Simulation summary

Formula & Case & Method & Remark & Result \\
\hline
the 180° domain wall on (11-20) in wurtzite ZnSe & the armchair inversion boundary, at +3% biaxial strain across the polar axis & HSE06 on r2SCAN+rVV10 geometries & not checked against measurements; small changes of the gap are unreliable & theoretical band gap (of a single domain, on the supercell's k-mesh) 2.14 eV; theoretical band gap (with the walls, on the supercell's k-mesh) 2.13 eV; valence band edge relative to a single domain's 0.03 eV; conduction band edge relative to a single domain's 0.02 eV \\
clean Ta(110) & ordered monolayer of the thiol C10H5F17S (R-SH → RS* + ½ H2, R = 1H,1H,2H,2H-perfluorodecyl) & r2SCAN+rVV10 on rev-vdW-DF2 geometries & not checked against measurements; a small difference, which magnifies errors & reaction energy per added molecule (on going from 2.61 to 3.26 per nm², negative if favourable) -4.3 eV; reaction energy per added molecule (on going from 3.26 to 3.72 per nm², negative if favourable) -3.1 eV \\
D022 vanadium trialuminide & Al3Ti-type (D0_22) monocrystal with (001) top facet, current flow along [100], zero surface specularity & r2SCAN + a Boltzmann size-effect model & not checked against measurements; its bulk resistivity comes from a calculation that missed its lab check & square-wire resistivity at 295 K (5 nm wide) 293 μΩ cm; square-wire resistivity at 295 K (10 nm wide) 173 μΩ cm; square-wire resistivity at 295 K (20 nm wide) 110 μΩ cm \\
oxygen vacancy in amorphous In–Zn–O (In:Zn = 1:1) & EF at CBM, ½O2 as reference state, 162-atom structure no. 7 & DD-PBE0 & a learned potential made the glass; not checked against measurements & formation energy at the most stable site (charge +2) 1.95 eV; formation energy at the most stable site (charge 0) 2.32 eV \\